Simulation summary

| compound | space group | case | functional | remark | result | experimental value |
|---|---|---|---|---|---|---|
| cubic barium hexafluorostannate | #225 | +1.6% biaxial strain in the (001) plane | PBEsol+D3 | without LO-TO splitting | highest zone-center phonon frequency 563 cm-1 | - |
| Sb3GaAlN5 | R3m | - | PET-OMat-S (machine-learned potential) | without LO-TO splitting | highest zone-center phonon frequency 691 cm-1 | - |
| Al4CN2O | I-42m | at 9 GPa | DFT-r2SCAN | - | lowest optical phonon at the zone centre (negative if imaginary) 321.4 cm⁻¹; mean lattice thermal conductivity at 300 K 137.8 W/(m K); lattice thermal conductivity across the c axis at 300 K 139.2 W/(m K); lattice thermal conductivity along the c axis at 300 K 135.0 W/(m K); mean lattice thermal conductivity at 300 K with a single isotope of each element 138.0 W/(m K) | - |
| hexagonal copper(I) cyanide | #183 | - | rVV10 | - | lowest optical phonon at the zone centre (negative if imaginary) 203.9 cm⁻¹ | - |
| iridarsenite (iridium diarsenide) | #14 | - | DFT (LDA) | - | computed smallest direct gap 1.054 eV | - |
| cubic lanthanum lutetium scandium oxide (La6LuScO2) | #225 | +1% biaxial strain in the (001) plane | MACE-MPA-0 (machine-learned potential) | - | energy relative to the unstrained cell 1.309 meV/atom; mean in-plane stress, positive in tension 0.758 GPa | - |
| rhombohedral ordered In0.8Al0.2As | #160 | - | DFT-HSE06 | - | mean electron effective mass 0.04 m_e | - |
| tetragonal copper zinc gallium telluride (CuZn2GaTe4) | #121 | +0.8% biaxial strain in the (100) plane | DFT-HSE06 | - | computed smallest direct gap 1.636 eV; energy relative to the unstrained cell 0.785 meV/atom; mean in-plane stress, positive in tension 0.545 GPa | - |
| tetragonal sodium cadmium phosphate | #82 | +3% biaxial strain in the (100) plane, other dimensions held | DFT-r2SCAN | - | lowest optical phonon at the zone centre (negative if imaginary) 111.0 cm⁻¹; mean electronic relative permittivity 2.417; long-wavelength refractive index (mean over directions) 1.555 | - |
| hexagonal CsBC | #194 | - | WC | - | formation energy 0.70 eV/atom | - |
| 4H-SiC | P63mc | +1.5% biaxial strain in the (10-10) plane | MN12-SX | - | computed band gap 3.06 eV | unstrained SiC (4H, P63mc): band gap = 3.28 eV (300 K) |
| tetragonal beryllium zinc telluride (BeZn3Te4) | #121 | - | DFT-PBEsol | - | formation energy -0.38 eV/atom | - |
| tetragonal Zr-Pd-Zn-In compound Zr2PdZn3In2 | #115 | - | DFT-PBEsol | - | formation energy -0.28 eV/atom | - |
| ZrWS2Te2 | P3m1 | - | rVV10 | without LO-TO splitting | highest zone-center phonon frequency 351 cm-1 | - |
| orthorhombic ordered Hf0.5Ti0.5W3 | #65 | - | DFT-PBEsol | without LO-TO splitting | highest zone-center phonon frequency 293 cm-1 | - |
| hexagonal yttrium hafnium boride (YHfB4) | #191 | 2 + 2 superlattice | DFT-r2SCAN | - | density 7.876 g/cm³; mean distance to the nearest neighbour 2.101 Å; lattice constant a 3.203 Å; lattice constant c 14.74 Å; mean distance from Y to its 12 nearest neighbours 2.701 Å; mean distance from Hf to its 12 nearest neighbours 2.524 Å | - |